| Compound | Case | Method | Remark | Result |
|---|---|---|---|---|
| amorphous In-Ga-Zn-O (In:Ga:Zn = 2:3:1) | O atom (bonded to 1 In and 2 Ga at 1.86 to 2.27 Å), defect-free, quenched sample 5 | r²SCAN with semicore states | such values missed their lab check; a learned potential made the glass | ¹⁷O quadrupolar coupling constant C_Q 5.74 MHz |
| a-InZnO (In:Zn = 5:1) | O atom (bonded to 4 In; to 3 In without the defect; 2.86 Å from the defect) at interstitial H (charge -1; as H on metal; nearest metals In at 1.8 Å, In at 2.3 Å, In at 2.4 Å, In at 3.6 Å and In at 3.7 Å) | r2SCAN | such values missed their lab check; a learned potential made the glass; usually not the lowest form at this charge; includes a lasting rearrangement of the glass | ¹⁷O quadrupolar coupling constant C_Q 2.48 MHz; asymmetry parameter of the nuclear quadrupole interaction 0.67 |
| a-InGaZnO$_{4}$ (low density, 5.53 g/cc) | O atom (bonded to 1 In and 2 Ga; 3.47 Å from the defect) at two interstitial H from a split H2 (charge 0; as one H on metal and a hydroxyl; the metals nearest to either H are Zn at 1.7 Å, Zn at 1.7 Å, Zn at 2.3 Å, Ga at 2.4 Å and Ga at 2.6 Å) | LAK on r²SCAN geometries | such values missed their lab check; a learned potential made the glass | ¹⁷O quadrupolar coupling constant C_Q 4.71 MHz |
| amorphous In-Ga-Zn-O (In:Ga:Zn = 10:1:1) | O atom (bonded to 3 In and 1 Zn; 3.36 Å from the defect) at an O vacancy holding one H (charge +1; as H on metal; the missing O was bonded to 4 In; nearest metals In at 2.0 Å, In at 2.5 Å, In at 2.6 Å, In at 3.4 Å and In at 4.2 Å) | LAK on r²SCAN geometries | such values missed their lab check; a learned potential made the glass | ¹⁷O quadrupolar coupling constant C_Q 2.64 MHz |
| amorphous Ga$_{2}$O$_{3}$ | O atom (bonded to 3 Ga; 3.90 Å from the defect) at interstitial H (charge +1; as a hydroxyl; nearest metals Ga at 2.4 Å, Ga at 2.4 Å, Ga at 2.6 Å, Ga at 2.7 Å and Ga at 3.4 Å) | r2SCAN | such values missed their lab check; a learned potential made the glass | ¹⁷O quadrupolar coupling constant C_Q 5.47 MHz; asymmetry parameter of the nuclear quadrupole interaction 0.46 |
| amorphous In-Ga-Zn oxide (In:Ga:Zn = 3:2:1) | O atom (bonded to 1 In, 1 Ga and 1 Zn; 3.60 Å from the defect) at interstitial H (charge -1; as a hydroxyl; nearest metals Ga at 2.4 Å, In at 2.5 Å, In at 2.8 Å, In at 3.0 Å and In at 3.6 Å) | HSE06 on r²SCAN geometries | such values missed their lab check; a learned potential made the glass; it may ionize in a larger cell; metals trap two of the electrons, and in HSE06 such forms are almost never as stable as charge +1 | ¹⁷O quadrupolar coupling constant C_Q 5.67 MHz |
| amorphous In-Ga-Zn-O (In:Ga:Zn = 2:1:3) | O atom (bonded to 1 In and 3 Zn; 3.80 Å from the defect) at interstitial H (charge -1; as a hydroxyl; nearest metals Ga at 2.3 Å, Zn at 2.6 Å, Ga at 2.6 Å, In at 2.8 Å and In at 2.8 Å) | LAK on r²SCAN geometries | such values missed their lab check; a learned potential made the glass; metals trap two of the electrons, and in HSE06 such forms are almost never as stable as charge +1; includes a lasting rearrangement of the glass; the sign means little, as η is near 1 | ¹⁷O quadrupolar coupling constant C_Q 1.88 MHz |
| amorphous In-Ga-Zn-O (In:Ga:Zn = 1:4:1) | O atom (bonded to 2 In and 1 Ga; 3.14 Å from the defect) at interstitial H (charge -1; as a hydroxyl; nearest metals Ga at 2.4 Å, Zn at 2.4 Å, Ga at 2.5 Å, Ga at 2.5 Å and In at 2.8 Å) | LAK on r²SCAN geometries | such values missed their lab check; a learned potential made the glass; metals trap two of the electrons, and in HSE06 such forms are almost never as stable as charge +1 | ¹⁷O quadrupolar coupling constant C_Q 4.70 MHz |
| amorphous Ga-Zn oxide (Ga:Zn = 5:1) | O atom (bonded to 2 Ga and 1 Zn; 3.47 Å from the defect) at an O vacancy with one H 2.2 Å away (charge -1; as H on metal; the missing O was bonded to 2 Ga and 1 Zn; the metals nearest to the vacant site are Ga at 1.4 Å, Ga at 1.6 Å, Zn at 2.4 Å, Ga at 2.7 Å and Zn at 3.1 Å) | r2SCAN | such values missed their lab check; a learned potential made the glass; metals trap two of the electrons; the sign means little, as η is near 1 | ¹⁷O quadrupolar coupling constant C_Q 4.59 MHz; asymmetry parameter of the nuclear quadrupole interaction 0.97 |
| a-GaZnO (Ga:Zn = 1:1) | O atom (bonded to 1 Ga and 2 Zn; 3.12 Å from the defect) at interstitial H (charge +1; as a hydroxyl; nearest metals Zn at 2.4 Å, Zn at 2.4 Å, Zn at 2.4 Å, Zn at 2.7 Å and Ga at 2.7 Å) | LAK on r²SCAN geometries | such values missed their lab check; a learned potential made the glass | ¹⁷O quadrupolar coupling constant C_Q 4.39 MHz |
| a-InGaO (In:Ga = 1:5) | O atom (bonded to 1 In and 2 Ga; 3.62 Å from the defect) at an O vacancy (charge +2; the missing O was bonded to 2 Ga; nearest metals Ga at 2.7 Å, Ga at 2.7 Å, Ga at 2.9 Å, Ga at 2.9 Å and Ga at 3.4 Å) | LAK on r²SCAN geometries | such values missed their lab check; a learned potential made the glass; includes a lasting rearrangement of the glass | ¹⁷O quadrupolar coupling constant C_Q 5.65 MHz |
| a-InGaO (In:Ga = 1:1) | O atom (bonded to 1 In and 2 Ga at 1.87 to 2.25 Å), defect-free, quenched sample 6 | LAK on r²SCAN geometries | such values missed their lab check; a learned potential made the glass; the sign means little, as η is near 1 | ¹⁷O quadrupolar coupling constant C_Q 3.23 MHz |
| a-InGaO (In:Ga = 2:1) | O atom (bonded to 2 In and 1 Ga; 2.79 Å from the defect) at interstitial H (charge -1; as a hydroxyl; nearest metals Ga at 2.3 Å, Ga at 2.4 Å, In at 2.6 Å, In at 2.8 Å and Ga at 3.0 Å) | HSE06 on r²SCAN geometries | such values missed their lab check; a learned potential made the glass; it may ionize in a larger cell; metals trap two of the electrons, and in HSE06 such forms are almost never as stable as charge +1; includes a lasting rearrangement of the glass | ¹⁷O quadrupolar coupling constant C_Q 5.69 MHz |
| amorphous In-Ga-Zn-O (In:Ga:Zn = 5:1:6) | O atom (neighbours Zn at 2.01 Å (which has 4 O), Zn at 2.03 Å (5 O), Zn at 2.04 Å (3 O), Zn at 2.05 Å (5 O); 3.37 Å from the defect) at an O vacancy with one H 2.4 Å away (charge -1; as H on metal; the missing O was bonded to 1 In and 2 Zn; the metals nearest to the vacant site are Zn at 1.5 Å, Zn at 1.6 Å, In at 2.4 Å, Zn at 2.8 Å and Zn at 2.9 Å) | HSE06 on r²SCAN geometries | such values missed their lab check; a learned potential made the glass; it may ionize in a larger cell; metals trap two of the electrons, and in HSE06 such forms are almost never as stable as charge +1 | ¹⁷O quadrupolar coupling constant C_Q -1.78 MHz; asymmetry parameter of the nuclear quadrupole interaction 0.86 |
| amorphous In2O3 | O atom (bonded to 3 In at 2.06 to 2.10 Å), defect-free, quenched sample 5 | LAK on r²SCAN geometries | such values missed their lab check; a learned potential made the glass | ¹⁷O quadrupolar coupling constant C_Q 4.76 MHz |